| crystal | space group | functional | result |
|---|---|---|---|
| ScZr2Au6 | C2/m | GGA-PBEsol | N(E) within ~0.2 eV of E_F 0.411 states/eV per atom; isotropic shear modulus μ (Hill approximation) 31.15 GPa; VRH-averaged elastic modulus E 87.55 GPa; Poisson's ratio from the Hill-averaged bulk and shear moduli 0.405; longitudinal acoustic velocity (polycrystalline average) 3.710 km/s; speed of sound (shear waves, polycrystal) 1.480 km/s |
| Cu4Rh2TiAl5 | I4/mmm | MACE-MPA-0 (machine-learned potential) | average volume per atom 13.4 A^3/atom |